DFT results

According to MS-PBEl, WPS$_{5}$ (C2/c, monoclinic) (remark: doubtful: it includes the strain energy of another functional's geometry) has a ΔE$_{f}$ of -0.09 eV atom⁻¹.